Calculated properties

At the r2SCAN level, a dilute Lu solute in orthorhombic ordered W0.5Mo0.5 (Cmmm) shows a solution energy of Lu relative to its pure element of 1.00 eV, a heat of solution of lutetium at its solubility limit of 1.00 eV, a change in supercell volume due to one Lu atom of 5.3 Å^3 and a Lu–vacancy binding energy of 0.45 eV.